{"formula": "YSc", "sg": "P-6m2, #187", "case": "neutral antisite yttrium on the scandium sublattice, under -2.4% of biaxial strain in the (0001) plane, 36-atom cell", "xc": "DFT (PBEsol)", "average outward breathing displacement of the defect's nearest neighbours [Å]": 0.040, "largest displacement of a host atom [Å]": 0.051}
{"formula": "HfS2", "case": "neutral S-on-Hf antisite in a sheet, 36-atom cell", "xc": "DFT-LDA", "remark": "doubtful", "average outward breathing displacement of the defect's nearest neighbours [Å]": -0.097}
{"formula": "HfNbS4", "sg": "P-3m1, #164", "case": "neutral missing sulfur atom (next to 3 Nb), 24-atom cell", "xc": "PBE+D3(BJ)", "average outward breathing displacement of the defect's nearest neighbours [Å]": 0.330, "largest displacement of a host atom [Å]": 0.361}
{"formula": "ordered Hf0.5Ti0.5N", "sg": "P4/mmm, #123", "case": "neutral missing hafnium atom, 32-atom cell", "xc": "DFT (PBEsol)", "average outward breathing displacement of the defect's nearest neighbours [Å]": 0.015, "largest displacement of a host atom [Å]": 0.105}
{"formula": "In2Ga2P3As", "sg": "R3m, #160", "case": "neutral antisite phosphorus on the gallium sublattice (site 1 of 2), 32-atom cell", "xc": "r2SCAN meta-GGA", "average outward breathing displacement of the defect's nearest neighbours [Å]": -0.028, "largest displacement of a host atom [Å]": 0.151}
{"formula": "Ba2ZrTiO6", "sg": "Fm-3m, #225", "case": "neutral missing zirconium atom, 40-atom cell", "xc": "DFT (PBEsol)", "average outward breathing displacement of the defect's nearest neighbours [Å]": 0.110, "largest displacement of a host atom [Å]": 0.135}
{"formula": "SiSn", "sg": "R-3m", "case": "neutral Sn vacancy (next to 3 Si and 1 Sn), 32-atom cell", "xc": "DFT (PBEsol)", "average outward breathing displacement of the defect's nearest neighbours [Å]": -0.311, "largest displacement of a host atom [Å]": 0.347}
{"formula": "D019 Ti3Sn", "sg": "P63/mmc", "case": "neutral Sn-on-Ti antisite, 24-atom cell", "xc": "DFT (PBEsol)", "average outward breathing displacement of the defect's nearest neighbours [Å]": 0.021, "largest displacement of a host atom [Å]": 0.133}
{"formula": "InGaAl2O6", "sg": "Cm, #8", "case": "neutral missing aluminum atom (4-fold site), 30-atom cell", "xc": "DFT (PBEsol)", "average outward breathing displacement of the defect's nearest neighbours [Å]": 0.288, "largest displacement of a host atom [Å]": 0.586}
{"formula": "ScGe2SbTe5", "sg": "P3m1", "case": "neutral Ge vacancy (site 2 of 2), 36-atom cell", "xc": "rev-vdW-DF2", "average outward breathing displacement of the defect's nearest neighbours [Å]": -0.052, "largest displacement of a host atom [Å]": 0.354}
{"formula": "In3AlN3P", "sg": "Pm, #6", "case": "neutral antisite phosphorus on the indium sublattice (site 2 of 3), 32-atom cell", "xc": "DFT (PBEsol)", "average outward breathing displacement of the defect's nearest neighbours [Å]": -0.407, "largest displacement of a host atom [Å]": 0.923}
{"formula": "KSn2AsBr2", "sg": "P-6m2", "case": "neutral As-on-Br antisite, 24-atom cell", "xc": "DFT (PBEsol)", "average outward breathing displacement of the defect's nearest neighbours [Å]": -0.141, "largest displacement of a host atom [Å]": 0.271}